Calculated properties

Formula, Symmetry, Case, Theory, Result
InGaTe2, P-3m1, "nanosheet, 2 ML", r²SCAN+D3(BJ), cleavage energy 0.24 J m⁻²
Zr3Nb2N5, C2/m, "(110) surface, 12.0 Å film", r2SCAN, electron work function 3.47 eV
TaFe4In, F-43m, -, r2SCAN, a 6.917 Å
InGa4AlAs6, P3, -, PBEsol, me* 0.03 m_e